First-principles data

According to MS2, ordered Na0.5Li0.5S (P-6m2, no. 187) (remark: doubtful: it includes the strain energy of another functional's geometry) has an energy relative to the P3m1 order with 50% unlike pairs of 0.258 meV/atom. According to rigid-ion Morse (force field), TiSi3O8 (P-6m2, no. 187) (P-6m2-ordered, unlike-pair fraction 50%) has an energy relative to the P3m1 order with 50% unlike pairs of -0.048 meV/atom.